Computed values

Cl_O in amorphous In-Ga-Zn-O (In:Ga:Zn = 3:2:1), charge +1, as a chloride ion, with Cl bonded to Ga at 2.29 Å, Ga at 2.41 Å, In at 2.93 Å
functional: r2SCAN
remark: a learned potential made the glass
highest harmonic wavenumber of the defect's atoms, with the host held: 272 cm-1
Bader charge of that Cl: -0.63 e

one F atom replacing one O atom in amorphous Ga-Zn oxide (Ga:Zn atomic ratio 5:1), charge +1, as a fluoride ion, with F bonded to Ga at 1.90 Å, Ga at 1.96 Å
functional: r2SCAN
remark: a learned potential made the glass
highest harmonic wavenumber of the defect's atoms, with the host held: 469 cm-1
Bader charge of that F: -0.78 e

interstitial O in non-crystalline In-Zn oxide of metal ratio In:Zn = 2:1, charge -2, as an oxide ion, with O bonded to Zn at 1.90 Å, Zn at 1.98 Å, In at 2.19 Å, In at 2.25 Å
functional: r2SCAN
remark: a learned potential made the glass
highest harmonic wavenumber of the defect's atoms, with the host held: 558 cm-1
Bader charge of that O: -1.28 e

interstitial Cl in non-crystalline Ga-Zn oxide of metal ratio Ga:Zn = 1:5, charge -1, as a chloride ion, with Cl bonded to Zn at 2.30 Å, Zn at 2.36 Å
functional: r2SCAN
remark: a learned potential made the glass; a lower form exists
highest harmonic wavenumber of the defect's atoms, with the host held: 260 cm-1
Bader charge of that Cl: -0.66 e

oxygen interstitial (O_i) in a-In-Ga-Zn-O with In:Ga:Zn = 2:1:2, charge -2, as an oxide ion, with O bonded to Ga at 1.94 Å, In at 2.13 Å, In at 2.15 Å
functional: r2SCAN
remark: a learned potential made the glass
highest harmonic wavenumber of the defect's atoms, with the host held: 524 cm-1
Bader charge of that O: -1.31 e